First-principles data

| crystal | space group | system | method | result |
|---|---|---|---|---|
| Na2SiMoN4 | #82 | on the lattice of Na2GeMoN4 | HSE06 | calculated lowest direct bandgap 3.616 eV; direction-averaged hole mass m_h (harmonic mean) 1.697 mₑ; polycrystalline shear modulus in the Voigt-Reuss-Hill approximation 50.55 GPa; polycrystalline Young's modulus (Hill) 121.7 GPa; elastic tensor component C11 137.7 GPa; elastic tensor component C12 11.48 GPa |
| MgLi2GeSe4 | I-42m | - | PBEsol | calculated lowest direct bandgap 1.686 eV |